{"formula": "Ir3La8", "sg": "R-3", "xc": "r²SCAN", "unscreened Drude plasma frequency ħω_p [eV]": 1.83, "smallest principal value of unscreened ħω_p [eV]": 1.76, "lowest bulk plasmon energy [eV]": 10.30, "plasmonic quality factor −ε_1/ε_2 at 633 nm": 0.29, "α_s (opaque sample) [%]": 44, "visible light transmission (VLT) through a 10 nm film [%]": 35}
{"formula": "BaCu2Ge2La", "sg": "P-3m1", "xc": "r²SCAN", "unscreened Drude plasma frequency ħω_p [eV]": 3.23, "smallest principal value of unscreened ħω_p [eV]": 1.04, "lowest bulk plasmon energy [eV]": 11.79, "plasmonic quality factor −ε_1/ε_2 at 633 nm": 0.33, "α_s (opaque sample) [%]": 49, "visible light transmission (VLT) through a 10 nm film [%]": 53}